DFT results

amorphous Ga-Zn mixed oxide with a molar Ga-to-Zn ratio of 5:1, O atom (bonded to 3 Ga; 1.68 Å from the defect) at interstitial H (charge +1; as a hydroxyl; nearest metals Ga at 2.3 Å, Ga at 2.4 Å, Ga at 2.7 Å, Ga at 2.9 Å and Ga at 3.0 Å) | LAK on r2SCAN geometries (remark: such values missed their lab check; a learned potential made the glass) | NQCC C_Q for ¹⁷O: 3.63 MHz